Calculated properties

According to PBEsol + dilute-defect thermodynamics, the Al_i defect in cubic AlIr in Pm-3m, cubic (Al–Ir split dumbbell centred on an Ir lattice site, aligned close to ⟨110⟩) (remark: not checked against measurements; pairs of vacancies form at almost no cost in this crystal) has an effective formation energy at 300 °C in the stoichiometric crystal of 8.61 eV, an apparent activation energy of defect formation at 300 °C for a 0.2 at.% Al excess of 8.50 eV and an apparent activation energy of defect formation at 300 °C for a 0.2 at.% Ir excess of 8.72 eV.
According to RPBE + dilute-defect thermodynamics, the Si_Ti defect in orthorhombic titanium disilicide in Fddd, orthorhombic (cell axes in order of increasing length a, b, c) (remark: not checked against measurements) has an effective formation energy at 300 °C in the stoichiometric crystal of 2.80 eV, an apparent activation energy of defect formation at 300 °C for a 0.2 at.% Si excess of 0.00 eV and an apparent activation energy of defect formation at 300 °C for a 0.2 at.% Ti excess of 5.11 eV.